Computed values

Compound	Symmetry	Case	Method	Remark	Result
beta-gallium sesquioxide	-	C–Fe complex (C<sub>O</sub>–Fe<sub>Ga</sub>)	HSE06 hybrid DFT	the host may rearrange around C_O–Fe_Ga(+6); C_O–Fe_Ga(+6) may not be converged; the host may rearrange around C_O–Fe_Ga(+5); C_O–Fe_Ga(+5) may not be converged	(6+/5+) defect level above the top of the valence band 1.48 eV; (6+/5+) defect level below the bottom of the conduction band 2.70 eV
B4 Cr1 Sm1(010) surface	Pbam, #55	top layer 2 B, then Sm	r2SCAN meta-GGA	-	outward shift δz of outer B atoms with respect to mid-slab -0.15 Å
C<sub>8</sub>H<sub>12</sub>MgN<sub>2</sub>O<sub>8</sub>(010) surface	P2<sub>1</sub>/c, #14	top layer O (out of CO), then O, a half layer of H, C (out of CO), 2 C, 2 H, CH<sub>3</sub>ON, MgO<sub>2</sub>, CH<sub>3</sub>ON, 2 H, 2 C, CO, O, 2 H, O, CO and 2 C	r2SCAN+rVV10	-	surface energy per unit area 0.58 J/m^2
La3AlO6	Cmc21	Mg on Al's site	r2SCAN with HSE06 band edges	-	ZPL position for electron capture by a center of charge 0 4.83 eV; relaxation energy E<sub>rel</sub> (electron capture, initial charge 0) 1.41 eV; mean phonon energy ħω for electron capture at q = 0 49 meV; lower bound on the electron–phonon coupling strength (Huang–Rhys S) for electron capture at defect charge 0 28.5; classical electron capture barrier ΔE<sub>b</sub> (initial charge 0) 2.08 eV; peak emission energy E<sub>em</sub> for electron capture at charge 0 (if radiative) 3.42 eV
N2 Se1 Zr2	P6<sub>3</sub>/mmc, #194	interstitial N	r2SCAN with HSE06 band edges	-	no. of unpaired electrons for defect charge +1 0.00; no. of unpaired electrons for defect charge 0 1; no. of unpaired electrons for defect charge -1 0.00; no. of unpaired electrons for defect charge -3 0.00
Ti<sub>5</sub>Ge<sub>2.25</sub>Ga<sub>0.75</sub>	P6<sub>3</sub>/mcm, #193	chemically disordered alloy	r2SCAN meta-GGA	-	mean separation between nearest-neighbor titanium and germanium atoms 2.69 Å; mean separation between nearest-neighbor titanium and gallium atoms 2.70 Å; ⟨d<sub>NN</sub>(Ge–Ge)⟩ 3.11 Å; mean separation between nearest-neighbor germanium and gallium atoms 3.07 Å; ⟨d<sub>NN</sub>(Ga–Ga)⟩ 3.06 Å
Al7 F1 O16 Sr6	I-42d, #122	O-on-F antisite defect, at the chemical potential limit most favorable to the defect	r2SCAN with HSE06 band edges	further charges may be stable	energy of formation for net charge 0 with the electron chemical potential at the VBM 1.19 eV; energy of formation for net charge -1 with the electron chemical potential at the VBM 4.33 eV
monoclinic ZrO2	P21/c	La on Zr's site next to Sc on Zr's site	r2SCAN meta-GGA	the host may rearrange around La_Zr–Sc_Zr(0)	E<sub>bind</sub> for La<sub>Zr</sub>[0] + Sc<sub>Zr</sub>[0] ⇌ (La<sub>Zr</sub>-Sc<sub>Zr</sub>)[0] (positive if bound) 1.00 eV
wurtzite aluminium nitride	-	Li–Y complex (Li<sub>Al</sub>–Y<sub>Al</sub>)	r2SCAN meta-GGA	-	lowest energy found at a separation of 4.37 Å relative to the nearest-neighbor pair (charge state -2) 0.09 eV
Ca2 Mn1 O6 W1(001) surface	P2<sub>1</sub>/c, #14	top layer O, then 2 Ca, from the bulk band edges	HSE06 hybrid DFT	-	ionization potential (IP) 4.20 eV
Pd5SnSi	P4/mmm	(101) surface, ending in half a plane of Pd over Pd and Pd	r2SCAN meta-GGA	-	surface energy per unit area 1.54 J/m^2
zinc diselenite (ZnSe<sub>2</sub>O<sub>5</sub>)	Pbcn, #60	interstitial Zn, atomic chemical potentials pinned by the products of host decomposition	r2SCAN with HSE06 band edges	further charges may be stable	defect formation energy with E<sub>F</sub> halfway between the VBM and CBM 3.42 eV